{"compound": "reduced-density amorphous InGaZnO4 (ρ = 5.24 g cm⁻³)", "system": "In atom (neighbours O at 1.98, 2.05, 2.11 and 2.20 Å; nearest metal Zn at 3.26 Å; 2.74 Å from the defect) at interstitial H (charge 0; as H on metal; nearest metals Zn at 1.8 Å, In at 2.7 Å, In at 3.0 Å, Zn at 3.4 Å and Zn at 3.5 Å)", "method": "r²SCAN", "remark": "a learned potential made the glass; this method's Ga and In couplings were 30 to 70% too small in two measured radicals; the isotropic part lacks core polarization; this form is never the stable one in HSE06", "Fermi contact term for ¹¹⁵In [MHz]": -68.1, "principal ¹¹⁵In hyperfine coupling constant of least magnitude [MHz]": -66.7, "intermediate-magnitude principal value of the ¹¹⁵In hyperfine tensor [MHz]": -67.4, "¹¹⁵In hyperfine coupling tensor principal component (largest in magnitude) [MHz]": -70.2}
{"compound": "a-In–Ga–Zn–O with cation ratio In:Ga:Zn = 3:1:1", "system": "In atom (neighbours O at 2.10, 2.13, 2.18, 2.18 and 2.21 Å; nearest metal Ga at 3.00 Å; 2.24 Å from the defect) at an O vacancy (charge +1; the missing O was bonded to 4 In; nearest metals In at 2.1 Å, In at 2.2 Å, In at 2.6 Å, In at 2.6 Å and In at 3.7 Å)", "method": "r²SCAN", "remark": "not checked against measurements; a learned potential made the glass; it may ionize in a larger cell; this method's Ga and In couplings were 30 to 70% too small in two measured radicals; the isotropic part lacks core polarization; this form is never the stable one in HSE06", "Fermi contact term for ¹¹⁵In [MHz]": 858, "principal ¹¹⁵In hyperfine coupling constant of least magnitude [MHz]": 834, "intermediate-magnitude principal value of the ¹¹⁵In hyperfine tensor [MHz]": 835, "¹¹⁵In hyperfine coupling tensor principal component (largest in magnitude) [MHz]": 905}
{"compound": "a-In–Ga–Zn–O with cation ratio In:Ga:Zn = 1:2:1", "system": "In atom (neighbours O at 2.09, 2.14, 2.20, 2.24, 2.24 and 2.34 Å; nearest metal Ga at 2.95 Å; 4.74 Å from the defect) at an O vacancy (charge +1; the missing O was bonded to 1 In, 1 Ga and 1 Zn; nearest metals Ga at 1.9 Å, Zn at 2.0 Å, In at 2.6 Å, In at 3.1 Å and Ga at 3.4 Å)", "method": "LAK on r2SCAN geometries", "remark": "not checked against measurements; a learned potential made the glass; the isotropic part lacks core polarization; this form is never the stable one in HSE06", "Fermi contact term for ¹¹⁵In [MHz]": 126, "principal ¹¹⁵In hyperfine coupling constant of least magnitude [MHz]": 123, "intermediate-magnitude principal value of the ¹¹⁵In hyperfine tensor [MHz]": 123, "¹¹⁵In hyperfine coupling tensor principal component (largest in magnitude) [MHz]": 131}
{"compound": "amorphous InZnO_x (In/Zn = 1/1)", "system": "In atom (neighbours O at 2.08, 2.11, 2.16, 2.21, 2.23 and 2.51 Å; nearest metal Zn at 3.00 Å; 3.27 Å from the defect) at interstitial H (charge 0; as H on metal; nearest metals Zn at 1.8 Å, Zn at 1.8 Å, In at 2.9 Å, In at 3.0 Å and Zn at 3.2 Å)", "method": "HSE06 on r2SCAN geometries", "remark": "a learned potential made the glass; the structure isn't a minimum in HSE06; this method's Ga and In couplings were 30 to 70% too small in two measured radicals; the isotropic part lacks core polarization; this form is never the stable one in HSE06", "Fermi contact term for ¹¹⁵In [MHz]": -39.7, "principal ¹¹⁵In hyperfine coupling constant of least magnitude [MHz]": -39.0, "intermediate-magnitude principal value of the ¹¹⁵In hyperfine tensor [MHz]": -39.6, "¹¹⁵In hyperfine coupling tensor principal component (largest in magnitude) [MHz]": -40.5}
{"compound": "amorphous InGaO_x (In/Ga = 1/2)", "system": "In atom (neighbours O at 2.07, 2.14, 2.18, 2.20, 2.32 and 2.52 Å; nearest metal Ga at 3.00 Å; 4.19 Å from the defect) at an O vacancy (charge +1; the missing O was bonded to 1 In and 3 Ga; nearest metals In at 2.0 Å, Ga at 2.1 Å, Ga at 2.2 Å, Ga at 2.4 Å and Ga at 3.1 Å)", "method": "r²SCAN", "remark": "not checked against measurements; a learned potential made the glass; this method's Ga and In couplings were 30 to 70% too small in two measured radicals; the isotropic part lacks core polarization; this form is never the stable one in HSE06", "Fermi contact term for ¹¹⁵In [MHz]": 116, "principal ¹¹⁵In hyperfine coupling constant of least magnitude [MHz]": 114, "intermediate-magnitude principal value of the ¹¹⁵In hyperfine tensor [MHz]": 114, "¹¹⁵In hyperfine coupling tensor principal component (largest in magnitude) [MHz]": 121}
{"compound": "amorphous In-Zn oxide (In:Zn = 1:2)", "system": "In atom (neighbours O at 2.13, 2.14, 2.16, 2.24, 2.28 and 2.29 Å; nearest metal Zn at 3.02 Å; 4.77 Å from the defect) at interstitial H (charge 0; as H on metal; nearest metals Zn at 1.7 Å, Zn at 1.8 Å, Zn at 2.5 Å, Zn at 3.1 Å and In at 3.3 Å)", "method": "LAK on r2SCAN geometries", "remark": "a learned potential made the glass; the structure isn't a minimum in HSE06; the isotropic part lacks core polarization; this form is never the stable one in HSE06", "Fermi contact term for ¹¹⁵In [MHz]": -49.1, "principal ¹¹⁵In hyperfine coupling constant of least magnitude [MHz]": -48.0, "intermediate-magnitude principal value of the ¹¹⁵In hyperfine tensor [MHz]": -49.3, "¹¹⁵In hyperfine coupling tensor principal component (largest in magnitude) [MHz]": -50.0}
{"compound": "a-In–Ga–Zn–O with cation ratio In:Ga:Zn = 1:1:2", "system": "In atom (neighbours O at 2.09, 2.11, 2.16, 2.20 and 2.21 Å; nearest metal In at 3.03 Å; 6.34 Å from the defect) at an O vacancy holding one H (charge 0; as H on metal; the missing O was bonded to 2 Ga and 1 Zn; nearest metals In at 1.9 Å, Zn at 2.2 Å, Ga at 2.7 Å, In at 3.0 Å and Ga at 3.1 Å)", "method": "r²SCAN", "remark": "not checked against measurements; a learned potential made the glass; it may ionize in a larger cell; this method's Ga and In couplings were 30 to 70% too small in two measured radicals; the isotropic part lacks core polarization; this form is never the stable one in HSE06", "Fermi contact term for ¹¹⁵In [MHz]": 67.3, "principal ¹¹⁵In hyperfine coupling constant of least magnitude [MHz]": 66.8, "intermediate-magnitude principal value of the ¹¹⁵In hyperfine tensor [MHz]": 66.8, "¹¹⁵In hyperfine coupling tensor principal component (largest in magnitude) [MHz]": 68.2}
{"compound": "amorphous InGaO_x (In/Ga = 2/1)", "system": "In atom (neighbours O at 2.02, 2.08, 2.09, 2.11 and 2.20 Å; nearest metal In at 3.08 Å; 5.28 Å from the defect) at an O vacancy (charge +1; the missing O was bonded to 2 In and 2 Ga; nearest metals Ga at 1.8 Å, In at 2.5 Å, Ga at 2.6 Å, In at 2.8 Å and Ga at 3.4 Å)", "method": "r²SCAN", "remark": "not checked against measurements; a learned potential made the glass; it may ionize in a larger cell; this method's Ga and In couplings were 30 to 70% too small in two measured radicals; the isotropic part lacks core polarization; this form is never the stable one in HSE06", "Fermi contact term for ¹¹⁵In [MHz]": 131, "principal ¹¹⁵In hyperfine coupling constant of least magnitude [MHz]": 126, "intermediate-magnitude principal value of the ¹¹⁵In hyperfine tensor [MHz]": 126, "¹¹⁵In hyperfine coupling tensor principal component (largest in magnitude) [MHz]": 140}
{"compound": "a-In–Ga–Zn–O with cation ratio In:Ga:Zn = 2:3:1", "system": "In atom (neighbours O at 2.07, 2.08, 2.11, 2.14 and 2.19 Å; nearest metal Ga at 3.14 Å; 5.97 Å from the defect) at an O vacancy holding one H (charge 0; as H on metal; the missing O was bonded to 1 In and 2 Ga; nearest metals In at 2.0 Å, Zn at 2.2 Å, In at 3.1 Å, Ga at 3.2 Å and Ga at 3.2 Å)", "method": "LAK on r2SCAN geometries", "remark": "not checked against measurements; a learned potential made the glass; the isotropic part lacks core polarization; this form is never the stable one in HSE06", "Fermi contact term for ¹¹⁵In [MHz]": 24.1, "principal ¹¹⁵In hyperfine coupling constant of least magnitude [MHz]": 22.5, "intermediate-magnitude principal value of the ¹¹⁵In hyperfine tensor [MHz]": 24.0, "¹¹⁵In hyperfine coupling tensor principal component (largest in magnitude) [MHz]": 25.8}
{"compound": "a-In–Ga–Zn–O with cation ratio In:Ga:Zn = 3:1:2", "system": "In atom (neighbours O at 2.14, 2.16, 2.18, 2.30, 2.39 and 2.54 Å; nearest metal In at 3.04 Å; 4.88 Å from the defect) at an O vacancy (charge +1; the missing O was bonded to 3 In and 1 Ga; nearest metals In at 2.0 Å, In at 2.2 Å, In at 2.3 Å, Ga at 2.9 Å and Zn at 3.2 Å)", "method": "r²SCAN", "remark": "not checked against measurements; a learned potential made the glass; this method's Ga and In couplings were 30 to 70% too small in two measured radicals; the isotropic part lacks core polarization; this form is never the stable one in HSE06", "Fermi contact term for ¹¹⁵In [MHz]": 60.4, "principal ¹¹⁵In hyperfine coupling constant of least magnitude [MHz]": 60.0, "intermediate-magnitude principal value of the ¹¹⁵In hyperfine tensor [MHz]": 60.4, "¹¹⁵In hyperfine coupling tensor principal component (largest in magnitude) [MHz]": 60.8}
{"compound": "amorphous InZnO_x (In/Zn = 1/5)", "system": "In atom (neighbours O at 2.08, 2.12, 2.15, 2.17, 2.33 and 2.46 Å; nearest metal Zn at 2.97 Å; 5.21 Å from the defect) at an O vacancy (charge +1; the missing O was bonded to 4 Zn; nearest metals Zn at 1.8 Å, Zn at 1.9 Å, Zn at 2.0 Å, Zn at 2.5 Å and Zn at 3.2 Å)", "method": "LAK on r2SCAN geometries", "remark": "not checked against measurements; a learned potential made the glass; the isotropic part lacks core polarization; this form is never the stable one in HSE06", "Fermi contact term for ¹¹⁵In [MHz]": 14.8, "principal ¹¹⁵In hyperfine coupling constant of least magnitude [MHz]": 12.6, "intermediate-magnitude principal value of the ¹¹⁵In hyperfine tensor [MHz]": 12.8, "¹¹⁵In hyperfine coupling tensor principal component (largest in magnitude) [MHz]": 19.1}